Calculated properties

We ran r²SCAN+rVV10 on Bi0.5Ta0.35Zr0.15O1.93 glass (remark: a learned potential made the glass) and found that its density is 7.790 g/cc, its elastic modulus is 61.6 GPa, its average cation CN is 5.70, its average bond distance is 2.161 Å and its formation energy per atom is -2.41 eV/atom. We ran r²SCAN+rVV10 on silicon magnesium oxynitride glass (Si0.7Mg0.3O1.035N0.443) (remark: a learned potential made the glass) and found that its density is 2.769 g/cc, its elastic modulus is 124 GPa, its average cation CN is 4.24, its average bond distance is 1.808 Å and its formation energy per atom is -2.36 eV/atom. When Ta0.65Al0.35O2.15 glass is calculated with r²SCAN+rVV10 (remark: a learned potential made the glass), the density is 6.472 g/cc, the elastic modulus is 97.6 GPa, the average cation CN is 5.17, the average bond distance is 1.903 Å and the formation energy per atom is -3.07 eV/atom. When Se0.6Sb0.28Ge0.12 glass is calculated with r²SCAN+rVV10 (remark: a learned potential made the glass), the density is 4.916 g/cc, the elastic modulus is 19.0 GPa, the average coordination number is 2.62, the average bond distance is 2.562 Å and the formation energy per atom is -0.190 eV/atom. We ran r²SCAN+rVV10 on Se0.5Si0.26S0.24 glass (remark: a learned potential made the glass) and found that its density is 2.972 g/cc, its elastic modulus is 12.1 GPa, its average coordination number is 2.52, its average bond distance is 2.244 Å and its formation energy per atom is -0.380 eV/atom. We ran r²SCAN on amorphous Fe66B28Ta6 (remark: a learned potential made the glass) and found that its density is 8.184 g/cc, its average coordination number is 12.1, its average bond distance is 2.446 Å and its formation energy per atom is -0.0369 eV/atom. We ran r²SCAN on non-crystalline Fe0.57B0.34Nb0.09 (remark: a learned potential made the glass) and found that its density is 7.189 g/cc, its average coordination number is 11.7, its average bond distance is 2.429 Å and its formation energy per atom is -0.0631 eV/atom. When Si0.79Al0.13B0.08O1.9 glass is calculated with r²SCAN+rVV10 (remark: a learned potential made the glass), the density is 2.251 g/cc, the elastic modulus is 65.0 GPa, the average cation CN is 3.91, the average bond distance is 1.618 Å and the formation energy per atom is -2.94 eV/atom. When amorphous Si63Mg37 oxynitride with 27% N is calculated with r²SCAN+rVV10 (remark: a learned potential made the glass), the density is 2.840 g/cc, the elastic modulus is 124 GPa, the average cation CN is 4.29, the average bond distance is 1.831 Å and the formation energy per atom is -2.42 eV/atom. We ran r²SCAN+rVV10 on amorphous Zn68W20Ge12 oxide (remark: a learned potential made the glass) and found that its density is 5.873 g/cc, its elastic modulus is 72.5 GPa, its average cation CN is 4.55, its average bond distance is 1.938 Å and its formation energy per atom is -1.83 eV/atom. We ran a learned potential on Si0.79Mg0.21O1.79 glass and found that its density is 2.325 g/cc, its total atomic number density is 69.84 atoms/nm³ and its average cation coordination is 4.115. When Ti0.55Hf0.27Al0.18O1.91 glass is calculated with r²SCAN+rVV10 (remark: a learned potential made the glass), the density is 5.504 g/cc, the elastic modulus is 136 GPa, the average cation CN is 5.69, the average bond distance is 1.976 Å and the formation energy per atom is -3.40 eV/atom.